DFT results

orthorhombic tantalum(V) nitride, B_Ta, 8f Wyckoff site, 6 N neighbours at a mean 2.09 Å, elemental reservoirs by rev-vdW-DF2 with HSE06 band edges (remark: not checked against measurements) → midgap formation energy 3.90 eV, defect charge state q (E_F at midgap) -2 e
HZO in P-1, Gd_Hf, ordered compound, μ_i set to the pure elements by r²SCAN with HSE06 band edges (remark: the guest's 4f shell is frozen; not checked against measurements) → midgap formation energy 1.44 eV, defect charge state q (E_F at midgap) -1 e
zinc-blende boron phosphide in F-43m, Zr_B, each chemical potential set to the energy per atom of the pure element by r²SCAN with HSE06 band edges (remark: not converged with the cell's size; not checked against measurements) → midgap formation energy 4.62 eV, defect charge state q (E_F at midgap) 1 e
cubic boron arsenide, Cl_i, each chemical potential set to the energy per atom of the pure element by r²SCAN with HSE06 band edges (remark: a lower state may be missing; not checked against measurements) → midgap formation energy 6.45 eV, defect charge state q (E_F at midgap) 1 e
MgO in Fm-3m, interstitial Mn, with the pure elements as reservoirs by rev-vdW-DF2 with HSE06 band edges (remark: a lower state may be missing; not checked against measurements) → midgap formation energy 8.53 eV, defect charge state q (E_F at midgap) 1 e
rhombohedral YOF in R-3m, P on F's site, with the pure elements as reservoirs by r²SCAN with HSE06 band edges (remark: not checked against measurements) → midgap formation energy 9.85 eV, defect charge state q (E_F at midgap) 2 e
zirconium dioxide in P42/nmc, Pt_Zr, each chemical potential set to the energy per atom of the pure element by HSE06 (remark: a hybrid suits this metal reservoir poorly; not checked against measurements) → midgap formation energy 10.69 eV, defect charge state q (E_F at midgap) 0.00 e, E_form at the VBM (q = +5) 4.61 eV, E_form at the VBM (q = +4) 5.28 eV, E_form at the VBM (q = +3) 5.99 eV, E_form at the VBM (q = 0) 10.69 eV
4H-silicon carbide, Hf_Si, substitutional 2a site bonded to 4 C, mean bond length at the site 1.88 Å, atoms exchanged with the pure elemental phases by HSE06 (remark: a hybrid suits this metal reservoir poorly; not checked against measurements) → midgap formation energy 1.72 eV, defect charge state q (E_F at midgap) 0.00 e, E_form at the VBM (q = 0) 1.72 eV